Calculated properties

- bare TiN(100), reaction [C4H9S]* + Y(MeCp)3 → MeCp* + [C4H9S]Y(MeCp)2 (Y(MeCp)3 = tris(methylcyclopentadienyl)yttrium) at a full inhibitor layer of butanethiol (bound by BuSH → C4H9S* + ½ H2; 5.6 per nm²), less one molecule per cell,, 1.78 nm² cell: rev-vdW-DF2//r2SCAN+rVV10 (remark: not checked against measurements; from a constrained structure, not a true saddle; its electronic state is in doubt; the reference layer relaxed to a lower form) activation barrier (from the adsorbed state) 4.64 eV
- amorphous Al2O3 with 7.2 OH per nm², carrying the product of O-H* + Ru(acac)2(CO)2 → O-Ru(acac)(CO)2* + Hacac, reaction Ru(acac)(CO)2* + H2 → RuH(CO)2* + Hacac, 2.22 nm² cell: HSE06-D3(BJ)//r2SCAN+rVV10 (remark: not checked against measurements; one patch of a glass that a learned potential made; the slab has a lower form) activation barrier (from the adsorbed state) 0.97 eV, transition-state energy (relative to the separated reactants) 0.26 eV, reaction energy (from the separated reactants to the adsorbed products) -0.79 eV, reaction energy (from the separated reactants to the separated products) 0.20 eV, reaction energy (from the separated reactants to the separated products, with the surface annealed) 0.03 eV, desorption energy of the gaseous product 0.99 eV
- methylated amorphous SiO2 (a model of SiOCH), with 2.8 Si-CH3 and 1.4 OH per nm², reaction [C2H3O2]* + Ru(acac)2(CO)2 → [C2H3O2]Ru(acac)2(CO)* + CO (Ru(acac)2(CO)2 = bis(acetylacetonato)dicarbonylruthenium) at a full inhibitor layer of acetic acid (bound by AcOH + OH* → C2H3O2* + H2O; 0.7 per nm²), 1.45 nm² cell: ωB97M-V//r2SCAN+rVV10 (remark: not checked against measurements; crowded by its periodic images; one patch of a glass that a learned potential made; the slab may have a lower form) activation barrier (from the adsorbed state) 2.49 eV
- a-Ta2O5, 4.7 OH·nm⁻², with O-Ru(C5H5)(CO)2* from CpRu(CO)2Et (O-H* + RuCpEt(CO)2 → O-Ru(C5H5)(CO)2* + C2H6), reaction Ru(C5H5)(CO)2* + H2 → RuH(CO)2* + CpH, 1.27 nm² cell: ωB97M-V//r2SCAN+rVV10 (remark: not checked against measurements; a higher saddle may lie on the way; one patch of a glass that a learned potential made; the slab has a lower form) activation barrier (from the adsorbed state) 1.35 eV, transition-state energy (relative to the separated reactants) 1.25 eV